Simulation summary

AlHI2* → AlI2* + H* on the Al-terminated D0₂₃ ZrAl3(110) surface by optB88-vdW//rev-vdW-DF2 (remark: this method puts whole depositions too far uphill) -> reaction energy at infinite separation of the adsorbed species 0.17 eV
α-cristobalite SiO2(101) with 4.9 Cl per nm², etch step (*O)SiCl3 + Cl2(g) → *OCl + SiCl4(g) (Cl2 breaking the last Si-O back bond; once the site has reacted with 2 HCl), 1.63 nm² cell by transition-state theory on r2SCAN+rVV10 (remark: this method missed its lab check on barriers; a lower path may exist) -> log10 of the elementary-step rate per free surface site in s⁻¹ from the gas at p = 1 Torr and T = 25 °C -39.9, log10 of the elementary-step rate per free surface site in s⁻¹ from the gas at p = 1 Torr and T = 250 °C -21.8, log10 of the elementary-step rate per free surface site in s⁻¹ from the gas at p = 1 Torr and T = 600 °C -12.1, log10 k (k in s⁻¹, reaction from the adsorbed state, 25 °C) -34.5, log10 k (k in s⁻¹, reaction from the adsorbed state, 250 °C) -14.9, log10 k (k in s⁻¹, reaction from the adsorbed state, 600 °C) -4.4
a-In-Ga-Zn-O (In:Ga:Zn = 4:1:1) containing an H_i defect by r2SCAN (remark: a learned potential made the glass; not checked against measurements) -> standard deviation among sites of the lowest single-hop oxygen-to-oxygen proton hopping barrier, charge state +1 0.18 eV
Mo(CH3O)F5 + CH3OH → Mo(CH3O)2F4 + HF (gas-phase protonolysis) by transition-state theory with Eckart tunneling on CCSD(T)//ωB97X-D3(BJ) (remark: the same calculation in ωB97M-V missed its lab check on rates; its basis overbinds saddles with such heavy atoms, so the barrier is probably too low) -> log₁₀[k∞(100 °C)/(cm³ molec⁻¹ s⁻¹)] -20.7, log₁₀[k∞(200 °C)/(cm³ molec⁻¹ s⁻¹)] -19.6, log₁₀[k∞(300 °C)/(cm³ molec⁻¹ s⁻¹)] -18.9, log₁₀[k∞(400 °C)/(cm³ molec⁻¹ s⁻¹)] -18.3
amorphous oxide of In and Zn in the atomic ratio 1:2, O atom (bonded to 1 In and 3 Zn at 1.94 to 2.35 Å), defect-free, melt-quenched sample 5 by r2SCAN (remark: such values missed their lab check; a learned potential made the glass) -> ¹⁷O quadrupolar coupling constant C_Q -3.18 MHz, asymmetry ηQ of the quadrupole coupling tensor 0.41
Zn2SiO4 in the amorphous state, reaction Si-O + H2 → Si-H + H-O of one molecule with one Si-O bond, one representative 1.6 Å bond, the attacked silicon having 4 O neighbours and the leaving O having 1 Si and 2 Zn neighbours at 96° and 149° from the bond, pre-reaction complex by r2SCAN+rVV10 (remark: a learned potential made the glass) -> QTAIM charge of the attacked Si center 3.21 e, Bader charge of the leaving oxygen -1.50 e, Bader charge of the molecule's attacking hydrogen -0.04 e, Bader charge q(H) of the transferred atom 0.04 e
bare InAs(110), etch step (*As)(*AsH)(*F)InF2 → the surface without it + InF3(g) (InF3 leaving; once the site has reacted with 3 HF), 1.57 nm² cell by RPBE//r2SCAN+rVV10 (remark: not checked against measurements) -> ΔE_rxn including desorption of the products 1.16 eV, desorption energy (E_des) of the gas-phase product 1.40 eV
SiH2(NEt2)2 adsorbed on bare Pt(111), coverage 0.60 per nm², reacted: split into SiC8H20N2 (on Pt) and 2 × H (on Pt), 2 Si-H bonds opened by r2SCAN+rVV10 (remark: this method missed its lab check; other products may be lower) -> reactive chemisorption energy, gas-phase reference (negative = exothermic) -4.91 eV
ZrSiO4 in I41/amd, interstitial P by r2SCAN with HSE06 band edges (remark: a lower state may be missing; the guest may have taken a host atom's site; an unsure finite-size correction; the host's gap may be too narrow) -> (5+/3+) defect level above the top of the valence band 2.77 eV, (5+/3+) defect level below the bottom of the conduction band 3.67 eV
clean a-Al2O3 slab, surface Al atom (bonded to 5 O; 3.0 Å below the adsorbate-free surface's top heavy atom) beside reacted ZnEt2 (split into C2H5Zn (on O) and C2H5 (on Al)), at a coverage of 0.90/nm² by r2SCAN ΔSCF on r2SCAN+rVV10 geometries (remark: its lab check passed, but had no case like this; one small patch, and a learned potential made the glass; other products may be lower) -> Al 2p3/2 relative binding energy (substrate line set to zero) 0.01 eV, Al 2p3/2 core-level shift excluding final-state screening, relative to the same line of the substrate 0.01 eV, Al 2p3/2 XPS shift due to final-state effects, measured from the substrate's own peak 0.00 eV
the reaction Al(CH3)3* + WO2Cl2* → Al(CH3)3Cl* + WO2Cl* on W(110) by RPBE//rev-vdW-DF2 (remark: this method puts whole depositions too far uphill; a pose with a barely broken bond is lower; a bond is so stretched that an adsorbate may be little more than its pieces) -> reaction energy at infinite separation of the adsorbed species -0.87 eV
bare Cu(111) surface, C atom (bonded to 2 H, O and C; one of 4 alike) of intact adsorbed Si(OEt)4, at a coverage of 0.67/nm² by r2SCAN+rVV10 -> internuclear distance of the carbon-hydrogen bond 1.10 Å, internuclear distance of the carbon-oxygen bond 1.45 Å, length of the C–C bond 1.51 Å, height relative to the topmost heavy atom of the surface before adsorption 3.1 Å
β-Ga2O3 in C2/m, Fe on Ga's site next to Mg on Ga's site, in its lowest form at each charge by HSE06 (remark: not checked against measurements) -> (0/-) defect level above the top of the valence band 1.18 eV, d(ET − EV)/dp, 0/-1 level 20 meV/GPa, rate of change with pressure of EC − ET for the (0/-1) level 26 meV/GPa
hydrogen interstitial (H_i) in amorphous Ga-Zn oxide with Ga:Zn = 1:5, structure 2, 150 atoms per cell, EF = EC, μ = ½E(H2) by HSE06 (relaxed in HSE06) (remark: a learned potential made the glass; not checked against measurements) -> E_f at the most stable site (q = +1) -1.22 eV
amorphous oxide of In and Ga in the atomic ratio 1:2, In atom (bonded to 6 O; 4.00 Å from the defect) at an O vacancy holding one H (charge -1; as H on metal; the missing O was bonded to 1 In and 2 Ga; nearest metals Ga at 1.8 Å, In at 2.1 Å, Ga at 2.4 Å, In at 3.0 Å and Ga at 3.6 Å) by r2SCAN (remark: such values missed their lab check, which had only other elements; a learned potential made the glass; it may ionize in a larger cell; metals trap two of the electrons, and in HSE06 such forms are almost never as stable as charge +1) -> QCC C_Q for In-115 -201 MHz, asymmetry ηQ of the quadrupole coupling tensor 0.46
the gas-phase ligand exchange CrO2Cl2 + AlH(CH3)2 → CrH(O)2Cl + Al(CH3)2Cl by PW6B95-D3(BJ)//ωB97X-D3(BJ) (remark: not checked against measurements; one step's saddle wasn't found in DFT) -> relative enthalpy ΔH of the singlet TS in step 1 of 2 at 298 K (separated reactants as zero) -21.4 kJ/mol
monoclinic hafnium oxide in No. 14, Al–Al defect pair (Al(Hf)–Al(Hf)), energetically preferred configuration in each charge state by HSE06 (remark: not checked against measurements) -> change in defect formation energy at -1.5% volumetric strain under hydrostatic deformation, charge state -2, Fermi level at the VBM -97 meV, change in defect formation energy at +1.5% volumetric strain under hydrostatic deformation, charge state -2, Fermi level at the VBM 127 meV, formation enthalpy change of the defect in charge state -2 with -2% equibiaxial strain in the (001) plane, Fermi energy at the valence-band edge -498 meV, formation enthalpy change of the defect in charge state -2 with +2% equibiaxial strain in the (001) plane, Fermi energy at the valence-band edge 356 meV, change in defect formation energy at -1% strain under uniaxial stress along [100], charge state -2, Fermi level at the VBM 23 meV, change in defect formation energy at +1% strain under uniaxial stress along [100], charge state -2, Fermi level at the VBM -15 meV
amorphous InGaZnO4, O atom (bonded to 2 In and 2 Zn; 2.78 Å from the defect) at an O vacancy with one H 2.3 Å away (charge -1; as H on metal; the missing O was bonded to 1 In and 2 Ga; the metals nearest to the vacant site are Ga at 1.5 Å, Zn at 1.6 Å, Zn at 2.3 Å, Ga at 2.5 Å and Ga at 3.0 Å) by HSE06 on r2SCAN geometries (remark: such values missed their lab check; a learned potential made the glass; metals trap two of the electrons, and in HSE06 such forms are almost never as stable as charge +1) -> ¹⁷O quadrupolar coupling constant C_Q 2.36 MHz
carbon-doped AlAs (F-43m) with a dopant concentration of 3.4×10²⁰ atoms/cm³ (1.56% of the arsenic replaced), neutral dopants in a periodic supercell, undoped r2SCAN lattice parameters, without SOC by LAK on r2SCAN geometries (remark: not checked against measurements) -> Fermi velocity relative to that of the undoped band, corrected for supercell zone folding 0.98, unfolded spectral weight at the Fermi level 97 %, C-derived fraction of the band at the Fermi level EF 0.9 %, host band weight on the substitution site before doping (at the Fermi surface) 1.3 %
the reaction SiH3N(CH3)2* → SiH2N(CH3)2* + H* on Ni/Si-terminated NiSi(111) precovered with 1.9 dmap per nm², 1.54 nm² cell, dmap: 1-dimethylamino-2-propoxide by RPBE//rev-vdW-DF2 (remark: the layer has a lower arrangement that the search missed; any barrier to entering the layer is left out) -> ETS relative to the gas-phase reactant 0.18 eV
product complex of the gas-phase protolysis Ru(CH3)Cp(CO)2 + N2H4 → Ru(NH2NH)(CH3)(CO)2 + CpH, spin multiplicity 1 by ωB97X-D3(BJ) -> interatomic distance R(Ru-C) for the bond cleaved during the reaction 2.46 Å, Ru-C Mayer bond order (bond broken by the reaction) 0.68, interatomic distance R(H-N) for the bond cleaved during the reaction 2.54 Å, H-N Mayer bond order (bond broken by the reaction) 0.00, distance between the Ru and N atoms that become bonded in the reaction 2.05 Å, Mayer bond index of the Ru-N bond that the reaction creates 1.16
Si0.5Ge0.5(100)-(2×1) with one H per dimer atom and 1.6 Cl per nm² substituted for H, recoil ejection of SiCl from the surface, T = 0 K, supercell area 1.22 nm², outward normal recoil of the whole SiCl species, with its Si atom 1.94 Å deeper than the topmost atom and 3 Si–Ge bonds to the surface by r2SCAN molecular dynamics (remark: not checked against measurements; the threshold for a recoil of one of its atoms alone could be quite different) -> threshold recoil energy 7.84 eV, threshold recoil energy normalized to the frozen-atom removal energy 1.34
aluminum nitride, vacancy–Ca defect pair (Va(N)–Ca(Al)), charge +2, atom: N with 3 Al at 1.83 to 1.84 Å and 1 Ca at 2.21 Å, 2.2 Å from the defect by HSE06 ΔSCF on r2SCAN geometries (remark: such values missed their lab check) -> change in nitrogen 1s binding energy from its perfect-crystal value -0.23 eV
interstitial Al at the Σ5 (310)[001] symmetric tilt grain boundary in rock-salt TiN, areal solute density 1/0.57 nm⁻² by PBEsol (remark: not checked against measurements) -> Δ(2γ_int) per solute atom in the Rice-Wang model, solute at its most stable site on either fracture surface (negative = embrittling) -1.75 eV